{"compound": "bare Ru(0001) surface", "system": "reaction Ru(C6H6)(chd) → C12H13Ru* + H* (by C-H scission; Ru(C6H6)(chd) = (benzene)(1,3-cyclohexadiene)ruthenium) at a full inhibitor layer of acetylacetone (enol) (bound by Hacac → C5H7O2* + ½ H2; 2.5 per nm²), 1.57 nm² cell, gas at 10 Pa", "method": "transition-state theory on r2SCAN+rVV10", "remark": "not checked against measurements; an unconfirmed saddle; assumes that the H is carried off; the inhibitors move aside, over an unknown barrier; with estimated vibrations", "base-10 logarithm of the per-site net rate in s⁻¹ at 150 °C, assuming no competing reactions": -3.6, "base-10 logarithm of the per-site net rate in s⁻¹ at 250 °C, assuming no competing reactions": -3.2, "base-10 logarithm of the per-site net rate in s⁻¹ at 350 °C, assuming no competing reactions": -2.8}
{"compound": "amorphous Al2O3 with 7.2 OH per nm²", "system": "reaction O-H* + Ru(tmm)(CO)3 → O-Ru(CO)3(tmm·H)* (Ru(tmm)(CO)3 = tricarbonyl(trimethylenemethane)ruthenium), 1.11 nm² cell, gas at 10 Pa", "method": "transition-state theory on r2SCAN+rVV10", "remark": "this method missed its lab check on sticking probabilities; a lower path may exist; one patch of a glass that a learned potential made; the product can fall back, so it assumes a further step that takes 1 s; the slab has a lower form; with estimated vibrations", "base-10 logarithm of the per-site net rate in s⁻¹ at 150 °C, assuming no competing reactions": -10.1, "base-10 logarithm of the per-site net rate in s⁻¹ at 250 °C, assuming no competing reactions": -10.8, "base-10 logarithm of the per-site net rate in s⁻¹ at 350 °C, assuming no competing reactions": -11.4, "base-10 logarithm of the per-site net rate in s⁻¹ at 450 °C, assuming no competing reactions": -11.7}
{"compound": "methylated amorphous SiO2 (a model of SiOCH), with 2.8 Si-CH3 and 1.4 OH per nm², carrying the product of O-H* + RuCp2 → O-Ru(C5H5)* + CpH", "system": "reaction Ru(C5H5)* + H2 → RuH(C5H5)* + H* (with that H on an atom that held the fragment), 1.45 nm² cell, gas at 10 Pa", "method": "transition-state theory on HSE06-D3(BJ)//r2SCAN+rVV10", "remark": "not checked against measurements; one patch of a glass that a learned potential made; the product can fall back, so it assumes a further step that takes 1 s; the slab may have a lower form", "base-10 logarithm of the per-site net rate in s⁻¹ at 150 °C, assuming no competing reactions": -14.9, "base-10 logarithm of the per-site net rate in s⁻¹ at 250 °C, assuming no competing reactions": -14.0, "base-10 logarithm of the per-site net rate in s⁻¹ at 350 °C, assuming no competing reactions": -13.4, "base-10 logarithm of the per-site net rate in s⁻¹ at 450 °C, assuming no competing reactions": -12.9}
{"compound": "amorphous Si₃N₄ with surface densities of 4.3 NH₂ and 4.3 NH per nm²", "system": "reaction [C6H5S]* + MoCl5 → Cl* + [C6H5S]MoCl4 at a full inhibitor layer of benzenethiol (bound by PhSH + NH2* → C6H5S* + NH3; 3.4 per nm²), less one molecule per cell,, 1.16 nm² cell, gas at 10 Pa", "method": "transition-state theory on optB88-vdW//r2SCAN+rVV10", "remark": "not checked against measurements; from a constrained structure, not a true saddle; its edge-sharing tetrahedra may be unusually reactive; its electronic state is in doubt; one patch of a glass that a learned potential made; the slab has a lower form; with estimated vibrations", "base-10 logarithm of the per-site net rate in s⁻¹ at 250 °C, assuming no competing reactions": -9.8, "base-10 logarithm of the per-site net rate in s⁻¹ at 400 °C, assuming no competing reactions": -8.1, "base-10 logarithm of the per-site net rate in s⁻¹ at 550 °C, assuming no competing reactions": -7.0}
{"compound": "amorphous HfO2 with 6.7 OH per nm²", "system": "reaction O-H* + HfCl4 → O-HfCl3* + HCl at a full inhibitor layer of acetylacetone (enol) (bound by Hacac + OH* → C5H7O2* + H2O; 3.3 per nm²), 1.19 nm² cell, gas at 10 Pa", "method": "transition-state theory on optB88-vdW//r2SCAN+rVV10", "remark": "not checked against measurements; from a constrained structure, not a true saddle; one patch of a glass that a learned potential made; the top may be a constrained point on the way into the layer; with estimated vibrations", "base-10 logarithm of the per-site net rate in s⁻¹ at 150 °C, assuming no competing reactions": -5.5, "base-10 logarithm of the per-site net rate in s⁻¹ at 250 °C, assuming no competing reactions": -4.8, "base-10 logarithm of the per-site net rate in s⁻¹ at 350 °C, assuming no competing reactions": -4.2}
{"compound": "pristine (100) surface of TiN", "system": "reaction [C5H4N]* + Ru(dmbd)(CO)3 → [C5H4N]Ru(dmbd)(CO)2* + CO (Ru(dmbd)(CO)3 = tricarbonyl(2,3-dimethylbutadiene)ruthenium) at a full inhibitor layer of pyridine (bound by pyridine → C5H4N* + ½ H2; 4.5 per nm²), 1.78 nm² cell, gas at 10 Pa", "method": "transition-state theory on rev-vdW-DF2//r2SCAN+rVV10", "remark": "not checked against measurements; a structure isn't fully relaxed; from a constrained structure, not a true saddle; its electronic state is in doubt; the final products' energy is unknown; with estimated vibrations", "base-10 logarithm of the per-site net rate in s⁻¹ at 150 °C, assuming no competing reactions": -73.5, "base-10 logarithm of the per-site net rate in s⁻¹ at 250 °C, assuming no competing reactions": -60.1, "base-10 logarithm of the per-site net rate in s⁻¹ at 350 °C, assuming no competing reactions": -51.0}
{"compound": "bare Mo(110) surface", "system": "reaction MeSH → CH3S* + H* (by C-H scission; MeSH = methanethiol), 1.12 nm² cell, gas at 10 Pa", "method": "transition-state theory on rev-vdW-DF2//r2SCAN+rVV10", "remark": "this method missed its lab check on sticking probabilities; assumes that the H is carried off; with estimated vibrations", "base-10 logarithm of the per-site net rate in s⁻¹ at 150 °C, assuming no competing reactions": 4.5, "base-10 logarithm of the per-site net rate in s⁻¹ at 250 °C, assuming no competing reactions": 4.5, "base-10 logarithm of the per-site net rate in s⁻¹ at 350 °C, assuming no competing reactions": 4.5, "base-10 logarithm of the per-site net rate in s⁻¹ at 450 °C, assuming no competing reactions": 4.5}
{"compound": "hydroxylated monoclinic ZrO2(-111), with 4.5 bridging OH per nm²", "system": "reaction O-H* + Hf(NMe2)4 → O-Hf(NMe2)3* + HNMe2 (Hf(NMe2)4 = tetrakis(dimethylamido)hafnium) at a full inhibitor layer of ethanol (bound by EtOH + OH* → C2H5O* + H2O; 4.5 per nm²), less one molecule per cell,, 1.33 nm² cell, gas at 10 Pa", "method": "transition-state theory on rev-vdW-DF2//r2SCAN+rVV10", "remark": "not checked against measurements; with estimated vibrations", "base-10 logarithm of the per-site net rate in s⁻¹ at 150 °C, assuming no competing reactions": 1.9, "base-10 logarithm of the per-site net rate in s⁻¹ at 250 °C, assuming no competing reactions": 0.4, "base-10 logarithm of the per-site net rate in s⁻¹ at 350 °C, assuming no competing reactions": -0.6}
{"compound": "bare W(110) surface", "system": "reaction HfCp(NMe2)3 → C11H22HfN3* + H* (by C-H scission; HfCp(NMe2)3 = (cyclopentadienyl)tris(dimethylamido)hafnium) at a full inhibitor layer of pyridine (bound by pyridine → C5H4N* + ½ H2; 4.7 per nm²), 1.48 nm² cell, gas at 10 Pa", "method": "transition-state theory on optB88-vdW//r2SCAN+rVV10", "remark": "not checked against measurements; a product has no bond to the surface, and might desorb; assumes that the H is carried off; with estimated vibrations", "base-10 logarithm of the per-site net rate in s⁻¹ at 150 °C, assuming no competing reactions": -33.4, "base-10 logarithm of the per-site net rate in s⁻¹ at 250 °C, assuming no competing reactions": -28.4, "base-10 logarithm of the per-site net rate in s⁻¹ at 350 °C, assuming no competing reactions": -24.9}